First-principles data

Task: estimate the rev-vdW-DF2 result for atomic silicon incorporated interstitially just below the Al-terminated (001) facet of θ-CuAl₂ (Si coverage of 1.4 atoms/nm², most favorable site 2.15 to 5 Å beneath the surface) (remark: metastable, as a structure with a displaced host atom lies lower).
Answer: frozen-host frequency of the lowest-lying of the three vibrational modes of the silicon atom 200 cm^-1, frequency ν of the second stiffest of the three localized Si modes with the host held fixed 315 cm^-1 and highest of the three vibrational frequencies of Si (host atoms fixed) 328 cm^-1